compound & case & theory & remark & ¹⁷O C_Q [MHz] & quadrupole asymmetry parameter η \\
\hline
a-InGaZnO$_{4}$ & O atom (bonded to 3 Ga; 3.03 Å from the defect) at interstitial H (charge -1; as H on metal; nearest metals Ga at 1.6 Å, Zn at 1.7 Å, In at 2.9 Å, Zn at 3.0 Å and Zn at 3.5 Å) & r²SCAN & such values missed their lab check; a learned potential made the glass; usually not the lowest form at this charge; includes a lasting rearrangement of the glass & 4.84 & 0.31 \\